Formula & System & Theory & Remark & (0/+1) donor level below the conduction band [eV] & (-1/0) acceptor level below the conduction band [eV] & (0/+1) donor level above the valence band [eV] & (-1/0) acceptor level above the valence band [eV] \\
\hline
substitutional N at the O site in amorphous InGaZnO4 & fourfold oxygen site, bonds of 1.88 and 1.96 Å to Ga, 2.08 Å to Zn and 2.28 Å to In before defect formation & r²SCAN & a learned potential made the glass; not checked against measurements, and a related check on crystals missed; a single hole may be bound too weakly; one site in one model & 0.43 & 0.71 & 1.06 & 0.78 \\